{"compound": "O monovacancy near the interface of Al2O3-capped, As-terminated In0.5Ga0.5As(001)", "system": "3.6 Å into the amorphous Al2O3 from interface 2, the lower As-terminated (001) face of In0.5Ga0.5As against Al2O3, at a site bonded to 3 Al", "method": "DFT (r2SCAN)", "remark": "one site in one model; one charge is only metastable; the glass itself may hold the carrier; includes a wider rearrangement of the stack; not converged with the cell's size; a lower structure may be missing; the same calculation in HSE06 missed its lab check", "transition level above valence band of In0.5Ga0.5As (+2/0) [eV]": 0.74}